Calculated properties

We ran DD-PBE0 on HSE06 geometries on a substitutional C impurity at the O site next to interstitial H in m-zirconium(IV) oxide (charge 0, spin 1/2, on the O site with 3 Zr at a mean 2.09 Å, about C1 symmetry, nucleus: Zr with 6 O at 2.04 to 2.29 Å and 1 C at 2.33 Å, 2.33 Å from the atom with the most spin) (remark: this charge is never the stable one) and found that its quadrupole coupling eQVzz/h of ⁹¹Zr is -23.5 MHz and its net spin on the atom (in its Voronoi cell) is 0.046 electrons.